First-principles data

Compound; Symmetry; System; Functional; Remark; E_form [eV]
Ag5Cu6Al; Cm, No. 8; neutral vacancy on the silver sublattice (VAg) (next to 5 Ag, 2 Al and 5 Cu), supercell size: 36 atoms, reference: pure elements; SG4; doubtful: it includes the strain energy of another functional's geometry; 1.17